formula; space group; system; functional; result; measured
cubic Cs₂KFeF₆; Fm3̄m; -; HSE06; computed E_g^dir 6.39 eV; -
trigonal BiTeI; P3m1; -; vdW-DF-cx; "theoretical density 6.88 g/cm^3; ΔE vs. competing phases -30 meV per atom"; density = 6.91 g/cm³ (experimental density)
tetragonal Zr₂Al; I4₁/amd; -; r2SCAN; ΔE_f -0.3 eV/atom; -
hexagonal RbTaF₆; P6₃/mmc; -; r2SCAN; cell volume per atom 26 A^3/atom; -
hexagonal Ni₂TlBi₂Sb; P6₃/mmc; nonmagnetic calculation; r2SCAN; "shear modulus G 20 GPa; Young's modulus E 55 GPa"; -
tetragonal La₂LuO₄Cl; P4/mmm; -; r2SCANh; ΔE_f -3.5 eV/atom; -
trigonal BaTaNbO₆; P312; -; r2SCAN; magnetization M 0.0 μB/atom; -
tetragonal LiMnO2; I41/amd; -; PBEsol+U+V; "d character of the VBM (PBEsol+U+V) 23 %; average Hubbard interaction ⟨U⟩ by the linear-response (LR) method 6.48 eV; mean linear-response V (metal–ligand) 0.86 eV"; -
TlNiCl3; R-3m; -; r2SCAN+U+rVV10; magnetization M 0.0 μB/atom; -
wurtzite LiF; -; -; PBE0; "computed E_g^dir 10.72 eV; theoretical density 2.16 g/cm^3"; "LiF (Fm-3m): band gap = 14.2 eV; LiF (cubic, Fm-3m): density = 2.63 g/cm³"
orthorhombic Ni₁₉O₂₁; Immm; -; r2SCAN+U; "theoretical density 6.40 g/cm^3; ΔE vs. competing phases 65 meV per atom; DOS(E_F) 0.27 per eV per atom"; -
SiCl; P-3m1; -; r2SCAN+rVV10; cell volume per atom 25 A^3/atom; -